First-principles data

otherwise hydrogen-covered germanium (001)-(2×1) surface, reaction SiHCl3(g) → SiHCl2* + Cl* (dissociative adsorption; SiHCl2 goes to the Ge atom and Cl to the Sn atom) at the two atoms of one dimer (bare Ge and bare Sn), 2.56 nm² slab cell by r2SCAN+rVV10 → Si-Ge distance at the transition state (a bond that the reaction forms) 2.73 Å, Cl-Sn distance at the transition state (a bond that the reaction forms) 2.72 Å, Si-Cl distance at the transition state (a bond that the reaction breaks) 2.21 Å, lower bound on the transition state's imaginary frequency 44 cm-1
clean Ge(111)-2×2 with adatoms, reaction Si4H10(g) → Si2H5* + Si2H5* (dissociative adsorption; Si2H5 goes to the Ge rest atom and Si2H5 to the Ge adatom) at an adatom and the nearest rest atom (bare Ge and bare Ge), 1.66 nm² cell by r2SCAN+rVV10 → Si-Ge distance at the transition state (a bond that the reaction forms, shorter of two) 2.69 Å, Si-Ge distance at the transition state (a bond that the reaction forms, longer of two) 2.79 Å, Si-Si distance at the transition state (a bond that the reaction breaks) 2.58 Å, lower bound on the transition state's imaginary frequency 175 cm-1